## amorphous InGaZnO4, O atom (of a hydroxyl; neighbours Zn at 2.04 Å (which has 4 O), Zn at 2.09 Å (5 O), In at 2.15 Å (6 O); H at 0.987 Å; 0.99 Å from the defect) at interstitial H (charge +1; as a hydroxyl; nearest metals Zn at 2.4 Å, Zn at 2.5 Å, Zn at 2.6 Å, In at 2.7 Å and Zn at 2.9 Å)
DFT (r2SCAN) results
remark: such values missed their lab check; a learned potential made the glass; includes a lasting rearrangement of the glass
¹⁷O quadrupolar coupling constant C_Q: -5.14 MHz
electric field gradient asymmetry parameter: 0.62